Q: What does r²SCAN give for syngenite K2Ca(SO4)2·H2O?
A: The electrons per atom (filled shells, K 3p) is 6.0, the band centre from the valence band top (filled shells, K 3p) is -11.04 eV, the electrons per atom (filled shells, H 1s) is 0.4, the band centre from the valence band top (filled shells, H 1s) is -6.80 eV, the electrons per atom (filled shells, S 3p) is 1.2 and the band centre from the valence band top (filled shells, S 3p) is -5.75 eV.

Task: estimate the r²SCAN result for Cr5Se8 (P-3m1).
Answer: electrons per atom (filled shells, Cr 3d) 4.8, band centre from the Fermi level (filled shells, Cr 3d) -2.23 eV, electrons per atom (filled shells, Se 4p) 4.5 and band centre from the Fermi level (filled shells, Se 4p) -2.89 eV

Q: What does r²SCAN give for Ca6Ir2Au (Immm)?
A: The electrons per atom (filled shells, Ir 5d) is 8.8, the band centre from the Fermi level (filled shells, Ir 5d) is -2.05 eV, the electrons per atom (filled shells, Au 5d) is 9.8 and the band centre from the Fermi level (filled shells, Au 5d) is -4.47 eV.

Task: estimate the r2SCAN+rVV10 result for KHg2RhBr8 (No. 2).
Answer: electrons per atom (filled shells, K 3p) 6.0, band centre from the valence band top (filled shells, K 3p) -12.42 eV, electrons per atom (filled shells, Hg 5d) 10, band centre from the valence band top (filled shells, Hg 5d) -5.94 eV, electrons per atom (filled shells, Rh 4d) 7.8 and band centre from the valence band top (filled shells, Rh 4d) -2.05 eV

Q: What does r²SCAN give for Sr2CaPdPt6B2 (R-3m)?
A: The electrons per atom (filled shells, Pd 4d) is 9.5, the band centre from the Fermi level (filled shells, Pd 4d) is -2.59 eV, the electrons per atom (filled shells, Pt 5d) is 9.0, the band centre from the Fermi level (filled shells, Pt 5d) is -3.70 eV, the electrons per atom (filled shells, B 2p) is 2.6 and the band centre from the Fermi level (filled shells, B 2p) is -5.38 eV.

Task: estimate the r²SCAN result for ZrRhAs (No. 62).
Answer: electrons per atom (filled shells, Zr 4d) 3.1, band centre from the Fermi level (filled shells, Zr 4d) -2.78 eV, electrons per atom (filled shells, Rh 4d) 8.3, band centre from the Fermi level (filled shells, Rh 4d) -2.89 eV, electrons per atom (filled shells, As 4s) 1.5 and band centre from the Fermi level (filled shells, As 4s) -12.43 eV

Task: estimate the r²SCAN result for MgTa5C6 (C2/m).
Answer: electrons per atom (filled shells, Ta 5d) 3.7, electrons per atom (filled shells, C 2p) 3.5 and band centre from the Fermi level (filled shells, C 2p) -4.24 eV

Task: estimate the r2SCAN+rVV10 result for CsRbSiOSeS (No. 12).
Answer: electrons per atom (filled shells, Cs 5p) 6.0, band centre from the valence band top (filled shells, Cs 5p) -7.50 eV, electrons per atom (filled shells, Rb 4p) 6.0, band centre from the valence band top (filled shells, Rb 4p) -10.19 eV, electrons per atom (filled shells, Si 3p) 1.5 and band centre from the valence band top (filled shells, Si 3p) -5.11 eV

Task: estimate the r2SCAN+rVV10 result for Cs2LiAsBr6 (No. 225).
Answer: electrons per atom (filled shells, Cs 5p) 6.0, band centre from the valence band top (filled shells, Cs 5p) -6.66 eV, electrons per atom (filled shells, As 4s) 2.0, band centre from the valence band top (filled shells, As 4s) -9.41 eV, electrons per atom (filled shells, As 4p) 2.4 and electrons per atom (filled shells, Br 4p) 5.5

Task: estimate the r²SCAN result for CaSc2O4 (Pnma).
Answer: electrons per atom (filled shells, Sc 3d) 1.2, band centre from the valence band top (filled shells, Sc 3d) -2.33 eV, electrons per atom (filled shells, O 2p) 5.1 and band centre from the valence band top (filled shells, O 2p) -1.80 eV

Q: What does r²SCAN give for Cu4Se3Br (No. 31)?
A: The electrons per atom (filled shells, Cu 3d) is 9.6, the band centre from the Fermi level (filled shells, Cu 3d) is -2.33 eV, the electrons per atom (filled shells, Se 4p) is 4.8, the band centre from the Fermi level (filled shells, Se 4p) is -3.20 eV, the electrons per atom (filled shells, Br 4p) is 5.5 and the band centre from the Fermi level (filled shells, Br 4p) is -3.97 eV.

Task: estimate the r2SCAN+rVV10 result for EuCuBi (P63/mmc).
Answer: electrons per atom (filled shells, Eu 5d) 1.6, electrons per atom (filled shells, Eu 4f) 6.9, band centre from the Fermi level (filled shells, Eu 4f) -0.38 eV, electrons per atom (filled shells, Cu 3d) 9.8, band centre from the Fermi level (filled shells, Cu 3d) -3.27 eV and electrons per atom (filled shells, Bi 6s) 1.6